Calculated properties

DFT (r2SCAN) predicts that Ni2TaAl (Fm-3m) has a bulk elastic modulus of 211 GPa.
r²SCAN+rVV10 gives orthorhombic MnBiO₃ a bulk elastic modulus of 175 GPa.
r²SCAN+U predicts that orthorhombic LiTiO₅P has a bulk elastic modulus of 112 GPa.
DFT (r2SCAN) predicts that BaSb3 (C2/m) has a bulk elastic modulus of 29 GPa.